Within PBE+D3(BJ), MoSTe (space group R3m, #160) (at 2 GPa) is found to have a lattice constant a of 3.303 Å, a lattice constant c of 18.57 Å, a density of 7.259 g/cm³, a mean distance to the nearest neighbour of 2.507 Å, a shortest distance from S to its first shell of neighbours of 2.407 Å and a longest distance from S to its first shell of neighbours of 2.407 Å.

AgSe (space group C2/c) was studied in PET-OMAD-S (machine-learned potential), where its energy relative to the C2/c structure equals 0.00 meV/atom.